Simulation summary

| Compound | Space group | System | Functional | Remark | Surface energy [J/m2] |
|---|---|---|---|---|---|
| (10-12)-oriented BaPt2Sn surface | P6_3/mmc | - | r2SCAN | - | 0.8 |
| (100)-oriented Ti3Cu4Sn4 surface | P-42m | - | r2SCAN | may be polar | 1.4 |
| (12-1)-oriented ScNiPd4Pt8 surface | P-1 | - | r2SCAN | - | 1.6 |
| (30-31)-oriented Ni3Ga2Ge surface | P-6m2 | spin polarization neglected | r2SCAN | - | 1.7 |
| (120)-oriented Hf3W5Se10Cl6F6 surface | Amm2 | - | r2SCAN+rVV10 | perhaps lowered by a distortion | 0.5 |
| (301)-oriented LiIr4Bi12 surface | Im-3 | - | r2SCAN+rVV10 | perhaps lowered by a distortion | 1.0 |
| LaPd5 | P6/mmm | (11-22) surface | r2SCAN | - | 1.5 |
| Ag3PS4 | Pmn21 | (120) surface | r2SCAN | - | 0.2 |
| Ba18AgN6F17 | P1 | (1-10) surface | r2SCAN | - | 0.3 |
| (131)-oriented KCaBiF6 surface | Cmcm | - | r2SCAN | - | 0.3 |
| Pt14CuGe | P4/mmm | (100) surface | r2SCAN | - | 1.8 |
| (102)-oriented MgRh2IrSnGe surface | Pnma | - | r2SCAN | - | 1.4 |
| (0001)-oriented Hf4Ir2Pd2Sn2SbAs surface | R3m | - | r2SCAN | - | 1.7 |
| (0001)-oriented Zr12PtC8Bi8 surface | R-3m | terminated at a different atomic plane | r2SCAN | - | 0.4 |
| (100)-oriented ThMn2Pt3Sb3 surface | Imm2 | - | r2SCAN | - | 1.0 |
| (114)-oriented SrSnTe2 surface | P4/mmm | - | r2SCAN | - | 0.3 |